Calculated properties

solid Al(C5H7O3)3 (C5H7O3 has SMILES COC(=O)C=C(C)[O-]), molecular crystal, sp. gr. P$\bar{1}$, Z(primitive) = 2; PBE0-D4//rev-vdW-DF2 (remark: the same calculation in rev-vdW-DF2 missed its lab check on differences between like compounds; melting and decomposition are ignored; this method overstates metal-organics' vapor pressures, on average over tenfold); log10 of the vapor pressure in Pa (25 °C): -1.5; log10 of the vapor pressure in Pa (75 °C): 1.6
solid Cd(diglyme)(hfac)2, molecular crystal, sp. gr. P$\bar{1}$, Z(primitive) = 4; r2SCAN+rVV10//rev-vdW-DF2 (remark: the same calculation in rev-vdW-DF2 missed its lab check on differences between like compounds; melting and decomposition are ignored); log10 of the vapor pressure in Pa (25 °C): -7.0; log10 of the vapor pressure in Pa (75 °C): -3.2; log10 of the vapor pressure in Pa (125 °C): -0.3; log10 of the vapor pressure in Pa (175 °C): 1.9; sublimation temperature at a vapor pressure of 1 Torr: 454 K
solid Cu3(C9H24N3Si2)2(hmds) (C9H24N3Si2 has SMILES CN(C)C(=N[Si](C)(C)C)[N-][Si](C)(C)C), molecular crystal, sp. gr. C2/c, Z(primitive) = 2; r2SCAN+rVV10//rev-vdW-DF2 (remark: the same calculation in rev-vdW-DF2 missed its lab check on differences between like compounds; melting and decomposition are ignored); log10 of the vapor pressure in Pa (25 °C): -11.4; log10 of the vapor pressure in Pa (200 °C): -0.1; log10 of the vapor pressure in Pa (250 °C): 1.7; log10 of the vapor pressure in Pa (300 °C): 3.1; sublimation temperature at a vapor pressure of 1 Torr: 538 K
solid Sn(C7H11N2)2 (C7H11N2 has SMILES CN(C)Cc1ccc[n-]1), molecular crystal, sp. gr. P21/c, Z(primitive) = 4; r2SCAN-D4//rev-vdW-DF2 (remark: the same calculation in rev-vdW-DF2 missed its lab check on differences between like compounds; melting and decomposition are ignored; this method overstates metal-organics' vapor pressures, on average over tenfold); log10 of the vapor pressure in Pa (25 °C): -4.1; log10 of the vapor pressure in Pa (125 °C): 1.1; log10 of the vapor pressure in Pa (175 °C): 2.7; log10 of the vapor pressure in Pa (225 °C): 4.1; sublimation temperature at a vapor pressure of 1 Torr: 428 K
Ti(C$_{12}$H$_{23}$P)$_{2}$Cl$_{4}$ in the solid state (where C$_{12}$H$_{23}$P has the SMILES string C$_{1}$CCC(PC$_{2}$CCCCC$_{2}$)CC$_{1}$), molecular crystal, sp. gr. P21/c, Z(primitive) = 2; PBE0-D4//rev-vdW-DF2 (remark: the same calculation in rev-vdW-DF2 missed its lab check on differences between like compounds; melting and decomposition are ignored; this method overstates metal-organics' vapor pressures, on average over tenfold); log10 of the vapor pressure in Pa (25 °C): -9.3; log10 of the vapor pressure in Pa (275 °C): 4.3; log10 of the vapor pressure in Pa (325 °C): 5.6; log10 of the vapor pressure in Pa (375 °C): 6.7; sublimation temperature at a vapor pressure of 1 Torr: 484 K
solid Fe2(C4H8Se2)(CO)6 (C4H8Se2 has SMILES CC(C[Se-])C[Se-]), Pnma molecular crystal, 4 f.u. per primitive cell; r2SCAN-D4//rev-vdW-DF2 (remark: the same calculation in rev-vdW-DF2 missed its lab check on differences between like compounds; melting and decomposition are ignored; this method overstates metal-organics' vapor pressures, on average over tenfold); log10 of the vapor pressure in Pa (25 °C): -0.3; log10 of the vapor pressure in Pa (50 °C): 1.1; log10 of the vapor pressure in Pa (100 °C): 3.1; log10 of the vapor pressure in Pa (150 °C): 4.7; sublimation temperature at a vapor pressure of 1 Torr: 347 K